Simulation summary

When an ordered monolayer of the alkyne C12H5F17 (R-C≡CH → RCC* + ½ H2, R = 1H,1H,2H,2H-perfluorodecyl) on clean Al(111) (2.9 molecules per nm², 1 per cell) is calculated with rev-vdW-DF2 (remark: this kind of calculation missed its lab check; such changes were mostly too negative; a thicker slab binds a little more weakly), the ΔΦ is 0.37 eV.

When an ordered monolayer of the silanetriol C6H8O3Si (O-H* + R-Si(OH)3 → O-Si(OH)2R* + H2O, R = phenyl) on hydroxylated α-Al₂O₃(11̄02) (terminal OH: 4.1 per nm², bridging OH: 4.1 per nm²) (4.11 molecules per nm², 2 per cell) is calculated with rev-vdW-DF2 (remark: this kind of calculation missed its lab check; such changes were mostly too negative; the silanes aren't cross-linked; protons moved, so the layer isn't quite the equation's product), the work function shift ΔΦ on coating (vacuum-level step, excluding band bending) is -0.17 eV.

We ran r2SCAN+rVV10 on rev-vdW-DF2 geometries on an ordered monolayer of the sulfonic acid C4H10O3S (R-SO3H → RSO3* + H*, R = butyl, H* on a surface anion) on pristine (110) surface of rutile SnO₂ (3.11 molecules per nm², 2 per cell) (remark: this kind of calculation missed its lab check; sensitive to the slab's thickness; such changes were mostly too negative) and found that its work function shift ΔΦ on coating (vacuum-level step, excluding band bending) is -1.50 eV.

When an ordered monolayer of the carboxylic acid C12H24O2 (R-COOH → RCOO* + ½ H2, R = undecyl) on clean Ni(111) (5.5 molecules per nm², 2 per cell) is calculated with r2SCAN+rVV10 on rev-vdW-DF2 geometries (remark: this kind of calculation missed its lab check; such changes were mostly too negative), the ΔΦ is -1.34 eV.

We ran optB88-vdW on rev-vdW-DF2 geometries on an ordered monolayer of C6H6O (R-OH → RO* + ½ H2, R = phenyl) on bare Ir(111) (3.93 molecules per nm², 2 per cell) (remark: this kind of calculation missed its lab check; such changes were mostly too negative; noisy by about 0.05 eV; a ring has leant over, and binds through its carbons) and found that its ΔΦ is -1.23 eV.

We ran optB88-vdW on rev-vdW-DF2 geometries on an ordered monolayer of the sulfonic acid C8H18O3S (R-SO3H → RSO3* + ½ H2, R = octyl) on clean Au(111) (4.58 molecules per nm², 1 per cell) (remark: this kind of calculation missed its lab check; such changes were mostly too negative; noisy by about 0.05 eV; without the herringbone reconstruction) and found that its ΔΦ is -1.46 eV.

When an ordered monolayer of the alkyne C20H38 (R-C≡CH → RCC* + ½ H2, R = octadecyl) on bare (100) surface of TiN (3.74 molecules per nm², 1 per cell) is calculated with optB88-vdW on rev-vdW-DF2 geometries (remark: this kind of calculation missed its lab check; such changes were mostly too negative; noisy by about 0.05 eV), the ΔΦ is 0.85 eV.

We ran BEEF-vdW on rev-vdW-DF2 geometries on an ordered monolayer of the thiol C6H6S (R-SH → RS* + ½ H2, R = phenyl) on clean Cu(110) (4.46 molecules per nm², 2 per cell) (remark: this kind of calculation missed its lab check; without the metal adatoms that real thiolates bind; such changes were mostly too negative; a thicker slab binds a little more weakly) and found that its ΔΦ is -0.49 eV.

When an ordered monolayer of the silanetriol C12H25F3O3Si (O-H* + R-Si(OH)3 → O-Si(OH)2R* + H2O, R = 12,12,12-trifluorododecyl) on hexagonal 4H-SiC(0001) with one OH per top-layer Si (3.49 molecules per nm², 2 per cell) is calculated with r2SCAN+rVV10 on rev-vdW-DF2 geometries (remark: this kind of calculation missed its lab check; on the hexagonally stacked one of this polytype's two terraces; such changes were mostly too negative; the silanes aren't cross-linked; the uncoated slab has two close forms, which differ in work function), the work function shift ΔΦ on coating (vacuum-level step, excluding band bending) is 2.16 eV.

We ran rev-vdW-DF2 on an ordered monolayer of C6H6O (R-OH → RO* + ½ H2, R = phenyl) on clean Ta(110) (4.35 molecules per nm², 2 per cell) (remark: this kind of calculation missed its lab check; such changes were mostly too negative; a ring has leant over, and binds through its carbons) and found that its ΔΦ is -1.90 eV.

When an ordered monolayer of the amine C8H19N (R-NH2 → RNH2*, R = octyl) on clean Pt(111) (5 molecules per nm², 1 per cell) is calculated with r2SCAN+rVV10 on rev-vdW-DF2 geometries (remark: this kind of calculation missed its lab check; such changes were mostly too negative), the ΔΦ is -3.77 eV.

When an ordered monolayer of C6H6O (R-OH → RO* + ½ H2, R = phenyl) on bare Rh(111) (3.22 molecules per nm², 1 per cell) is calculated with optB88-vdW on rev-vdW-DF2 geometries (remark: this kind of calculation missed its lab check; such changes were mostly too negative; noisy by about 0.05 eV), the ΔΦ is -1.19 eV.

When an ordered monolayer of the thiol C8H18S (R-SH → RS* + H*, R = octyl, H* on a surface anion) on bare (110) surface of RuO₂ (5.1 molecules per nm², 2 per cell) is calculated with optB88-vdW on rev-vdW-DF2 geometries (remark: this kind of calculation missed its lab check; r2SCAN+rVV10's magnetism here may be an artefact; such changes were mostly too negative; noisy by about 0.05 eV; a packing that reacted further is lower, so the layer may not last; without spin, though the layer may be magnetic), the ΔΦ is -2.13 eV.

We ran r2SCAN+rVV10 on rev-vdW-DF2 geometries on an ordered monolayer of the alcohol C8H18O (R-OH → RO* + H*, R = octyl, H* on a surface anion) on bare tetragonal SrTiO3(001), SrO-ended (3.3 molecules per nm², 1 per cell) (remark: this kind of calculation missed its lab check; such changes were mostly too negative) and found that its work function shift ΔΦ on coating (vacuum-level step, excluding band bending) is 1.51 eV.

When an ordered monolayer of the phosphonic acid C4H11O3P (R-PO(OH)2 → RPO3H* + ½ H2, R = butyl) on theta-TaN(0001) terminated by Ta (3.36 molecules per nm², 1 per cell) is calculated with r2SCAN+rVV10 on rev-vdW-DF2 geometries (remark: this kind of calculation missed its lab check; such changes were mostly too negative; a packing that reacted further is lower, so the layer may not last), the ΔΦ is -3.11 eV.

We ran optB88-vdW on rev-vdW-DF2 geometries on an ordered monolayer of the thiol C12H10S (R-SH → RS* + H*, R = biphenyl-4-yl, H* on a surface anion) on bare wurtzite ZnO(10-10) (3.98 molecules per nm², 2 per cell) (remark: this kind of calculation missed its lab check; such changes were mostly too negative) and found that its work function shift ΔΦ on coating (vacuum-level step, excluding band bending) is -0.52 eV.

We ran rev-vdW-DF2 on an ordered monolayer of the sulfonic acid C8H18O3S (R-SO3H → RSO3* + H*, R = octyl, H* on a surface anion) on pristine (010) surface of β-Ga₂O₃ (4.37 molecules per nm², 3 per cell) (remark: this kind of calculation missed its lab check; such changes were mostly too negative) and found that its work function shift ΔΦ on coating (vacuum-level step, excluding band bending) is -1.21 eV.

When an ordered monolayer of the thiol C18H38S (R-SH → RS* + ½ H2, R = octadecyl) on bare (110) surface of NiAl (3.46 molecules per nm², 2 per cell) is calculated with optB88-vdW on rev-vdW-DF2 geometries (remark: this kind of calculation missed its lab check; such changes were mostly too negative; noisy by about 0.05 eV), the ΔΦ is -1.26 eV.

We ran r2SCAN+rVV10 on rev-vdW-DF2 geometries on an ordered monolayer of the phosphonic acid C6H7O3P (R-PO(OH)2 → RPO3H* + ½ H2, R = phenyl) on clean Ag(111) (3.47 molecules per nm², 1 per cell) (remark: this kind of calculation missed its lab check; such changes were mostly too negative) and found that its ΔΦ is -0.68 eV.

We ran rev-vdW-DF2 on an ordered monolayer of the alcohol C10H5F17O (R-OH → RO* + H*, R = 1H,1H,2H,2H-perfluorodecyl, H* on a surface anion) on bare MgO(100) (3.79 molecules per nm², 2 per cell) (remark: this kind of calculation missed its lab check; such changes were mostly too negative; protons moved, so the layer isn't quite the equation's product) and found that its work function shift ΔΦ on coating (vacuum-level step, excluding band bending) is 1.22 eV.

We ran BEEF-vdW on rev-vdW-DF2 geometries on an ordered monolayer of the thiol C4H10S (R-SH → RS* + ½ H2, R = butyl) on clean Re(0001) (3.81 molecules per nm², 1 per cell) (remark: this kind of calculation missed its lab check; such changes were mostly too negative) and found that its ΔΦ is -1.98 eV.

We ran BEEF-vdW on rev-vdW-DF2 geometries on an ordered monolayer of the amine C6H7N (R-NH2 → RNH2*, R = phenyl) on clean Ti(0001) (4.49 molecules per nm², 2 per cell) (remark: this kind of calculation missed its lab check; r2SCAN+rVV10's magnetism here may be an artefact; such changes were mostly too negative; not every molecule is bonded to the surface; a ring has leant over, and binds through its carbons; without spin, though the layer may be magnetic) and found that its ΔΦ is -1.66 eV.

We ran optB88-vdW on rev-vdW-DF2 geometries on an ordered monolayer of the alkyne C12H5F17 (R-C≡CH → RCC* + ½ H2, R = 1H,1H,2H,2H-perfluorodecyl) on bare Ru(0001) (3.17 molecules per nm², 2 per cell) (remark: this kind of calculation missed its lab check; such changes were mostly too negative; noisy by about 0.05 eV) and found that its ΔΦ is 0.36 eV.

We ran r2SCAN+rVV10 on rev-vdW-DF2 geometries on an ordered monolayer of the carboxylic acid C12H24O2 (R-COOH → RCOO* + H*, R = undecyl, H* on a surface anion) on bare (101̄0) surface of AlN (2.59 molecules per nm², 2 per cell) (remark: this kind of calculation missed its lab check; such changes were mostly too negative) and found that its work function shift ΔΦ on coating (vacuum-level step, excluding band bending) is -1.46 eV.